a-SiOCN containing 11 at.% H (Si40O40N18C10H14 cell), one CO molecule, at one cell's lowest site, centred 2.73 Å from the nearest atom of the undisturbed glass, closest contact O to H 2.47 Å / PBE0-D3(BJ) on r²SCAN+rVV10 geometries (remark: not checked against measurements; the glass is a bond-switching model; for the intact gas, which may also react with the glass) / solution energy (relative to the free gas, negative if bound): -0.38 eV
added Ru atom in a-La2O3, charge -1, Fermi level at mid-gap, mean over cells' lowest sites / HSE06 on r²SCAN geometries (remark: not checked against measurements; a learned potential made the glass; charge or spin leaves the guest in some cells; the glass settled further in some cells; this method may prefer other sites) / solution energy referenced to the isolated Ru atom: -1.74 eV
one Ru interstitial in phosphorus-doped silica glass with one P per eight Si, charge -1, Fermi level at mid-gap, mean over cells' lowest sites / HSE06 on r²SCAN geometries (remark: not checked against measurements; the glass is a bond-switching model) / solution energy referenced to the isolated Ru atom: 0.16 eV
organosilicate glass (SiCOH) with CH3/Si = 1 (Si22C22O33H66 model), one NH3 molecule, at one cell's lowest site, centred 1.94 Å from the nearest atom of the undisturbed glass, closest contact H to H 2.29 Å / PBE0-D3(BJ) on r²SCAN+rVV10 geometries (remark: not checked against measurements; the glass is a bond-switching model) / solution energy (relative to the free gas, negative if bound): -0.35 eV